According to PBEsol, In2GaPAs2 (space group P3m1) has a ΔE<sub>f</sub> of -0.22 eV atom⁻¹.
At the LDA level, In5P2Sb3 (space group Imm2) (remark: doubtful: it includes the strain energy of another functional's geometry) shows a ΔE<sub>f</sub> of -0.12 eV atom⁻¹.